Calculated properties

crystal	symmetry	case	functional	remark	calculated energy gap [eV]
rhombohedral SnGeSeTe	#160	(010) face, 4.2 Å film	LDA	-	0.75
orthorhombic Cd<sub>2</sub>ZnS<sub>2</sub>Te	#44	(100) face, 8.3 Å film	HSE06	-	2.31
Sr3CaAl4O10	P1	-	TPSSh	-	4.34
monoclinic Mn<sub>3</sub>Fe<sub>9</sub>Co<sub>2</sub>Ni	#8	-	HSE06	-	0.00
tetragonal Ca<sub>4</sub>FeO<sub>5</sub>	#87	(110) face, 10.4 Å film	HSE06	doubtful	1.17
rhombohedral Ir<sub>3</sub>Cu<sub>2</sub>	#166	(0001) face, 10.7 Å film	HSE06	-	0.00
hexagonal Mn<sub>4</sub>ZnGaC<sub>2</sub>	#187	-	HSE06	-	0.00
tetragonal Nb<sub>5</sub>Ir<sub>4</sub>Rh	#123	-	HSE06	-	0.00
CaRuGa2	Pnma	(100) surface, 7.3 Å film	r2SCAN	-	0.00
tetragonal Hf<sub>5</sub>RuRh<sub>4</sub>	#123	-	GAM	-	0.00
NbRh3In2	P4/mmm	-	HSE06	-	0.00
tetragonal Ba<sub>2</sub>YO<sub>3</sub>F	#129	-	BLYP	-	3.54
YbIr	-	slab cut parallel to the (110) plane, about 12 Å thick, with Co for the outermost Ir	r2SCAN+SOC	4f levels left out	0.00
rhombohedral Ca<sub>4</sub>MgTe<sub>5</sub>	#166	-	HSEsol	-	2.26
hexagonal FePt<sub>3</sub>	#194	(10-10) face, 9.5 Å film	HSE06	-	0.00
rhombohedral SnZrO<sub>3</sub>	#148	-	GW (G₀W₀@r2SCAN)	-	3.48